Simulation summary

According to DFT (r2SCAN), Nb incorporated on the Mo sublattice (Nb_{Mo}) (site 1 of 3) in TaW3Mo3N7 (No. 8) (sublattice concentration 1/9) has a DOS within ~0.4 eV of EF of 0.458 states/eV per atom.
At the optB88-vdW level, YAg2Si2 (I4/mmm) shows a DOS within ~0.4 eV of EF of 0.241 states/eV per atom.
At the rMS-RPBEl level, Au incorporated on the Pd sublattice (Au_{Pd}) (site 2 of 5) in CaPd12Sn3 (No. 123) (dopant: Au, 8.33%) shows a DOS within ~0.4 eV of EF of 0.421 states/eV per atom.
According to DFT (PBEsol), Cd incorporated on the Ta sublattice (Cd_{Ta}) in TaMoN (No. 129) (sublattice concentration 1/8) has a DOS within ~0.4 eV of EF of 0.302 states/eV per atom.
According to hybrid DFT (HSE06), a neutral Nb antisite on the Ta site (Nb_{Ta}) (site 2 of 4) in Ta4NbWP6 (No. 44) (periodic cell with 36 atoms) has a DOS within ~0.4 eV of EF of 0.187 states/eV per atom.
According to DFT (PBEsol), Sr incorporated on the Ce sublattice (Sr_{Ce}) in Mg2CeSi2 (No. 123) (dopant: Sr, 16.7%) (remark: doubtful: the average over energy may be far from the value at the Fermi level itself, and can even change the other way) has a DOS within ~0.4 eV of EF of 1.488 states/eV per atom.
According to v2-sregTM, the neutral Sc vacancy (V_{Sc}) in ScHfZr2 (No. 123) (periodic cell with 32 atoms) has a DOS within ~0.4 eV of EF of 1.426 states/eV per atom.
At the DFT (r2SCAN) level, CrIr5 (P4/mmm) shows a DOS within ~0.4 eV of EF of 0.891 states/eV per atom.
According to rVV10, Te incorporated on the Se sublattice (Te_{Se}) (site 3 of 4) in 4H-niobium diselenide (No. 187) (sublattice concentration 1/24) has a DOS within ~0.4 eV of EF of 0.755 states/eV per atom.
At the rVV10 level, Al2Nb2C3 (No. 12) shows a DOS within ~0.4 eV of EF of 0.371 states/eV per atom.
According to rVV10, Ti2Pt2Se7Te (Pm) has a DOS within ~0.4 eV of EF of 0.449 states/eV per atom.
According to hybrid DFT (HSE06), Li incorporated on the Zn sublattice (Li_{Zn}) in HfPdZn4 (No. 191) (sublattice concentration 1/24) has a DOS within ~0.4 eV of EF of 0.248 states/eV per atom.
According to SOGGA, Se incorporated on the C sublattice (Se_{C}) (site 1 of 2) in TaNb2CN2 (No. 156) (sublattice concentration 1/8) has a DOS within ~0.4 eV of EF of 0.324 states/eV per atom.
According to LAK, a neutral Mg antisite on the Pd site (Mg_{Pd}) in Mg3Y3PtPd2 (No. 157) (periodic cell with 54 atoms) has a DOS within ~0.4 eV of EF of 0.684 states/eV per atom.
According to r2SCAN+SOC, As incorporated on the Ge sublattice (As_{Ge}) in PtNi3GeSi3 (No. 146) (sublattice concentration 1/4) (remark: doubtful: the average over energy may be far from the value at the Fermi level itself, and can even change the other way) has a DOS within ~0.4 eV of EF of 0.370 states/eV per atom.
According to OFR2, SrYZn2Ga2 (No. 164) has a DOS within ~0.4 eV of EF of 0.373 states/eV per atom.
According to DFT (r2SCAN), Cu incorporated on the Pt sublattice (Cu_{Pt}) (site 2 of 2) in D022 VPt3 (No. 139) (sublattice concentration 1/24) has a DOS within ~0.4 eV of EF of 0.807 states/eV per atom, a degree of spin polarisation around EF of 37.46 %, a cell spin magnetic moment of 8.319 μB and a maximum site-projected spin moment of 1.385 μB.
According to MGGAC, the neutral Te vacancy (V_{Te}) (site 3 of 3) in ZrMoSeTe3 (No. 156) (periodic cell with 24 atoms) (remark: doubtful: the average over energy may be far from the value at the Fermi level itself, and can even change the other way) has a DOS within ~0.4 eV of EF of 0.230 states/eV per atom.
At the hybrid DFT (HSE06) level, a neutral Sb vacancy (site 1 of 2) in Sc4Sb2PS (P2/m) (32-atom cell) shows a DOS within ~0.4 eV of EF of 0.319 states/eV per atom.
According to r2SCAN-L, delta′-dititanium nitride (No. 141) has a DOS within ~0.4 eV of EF of 0.496 states/eV per atom.
According to DFT (PBEsol), ZrCu9In2 (No. 166) has a DOS within ~0.4 eV of EF of 0.450 states/eV per atom.
According to DFT (PBEsol), Gd3Ni3Al2Ga (No. 38) has a DOS within ~0.4 eV of EF of 0.726 states/eV per atom, a degree of spin polarisation around EF of -1.06 %, a maximum site-projected spin moment of 6.815 μB and an energy of mixing ΔE_mix (reference states: GdNiAl and GdNiGa, both in space group P-62m) of -2.594 meV atom⁻¹.
According to DFT (r2SCAN), the neutral S vacancy (Vac_{S}) (4-fold site) in V2AuS4 (No. 44) (periodic cell with 35 atoms) (remark: doubtful) has a DOS within ~0.4 eV of EF of 0.312 states/eV per atom, a degree of spin polarisation around EF of -23.96 %, a cell spin magnetic moment of 4.926 μB and a maximum site-projected spin moment of 1.070 μB.
At the DFT (r2SCAN) level, Sr6IrPt (No. 163) shows a DOS within ~0.4 eV of EF of 0.590 states/eV per atom.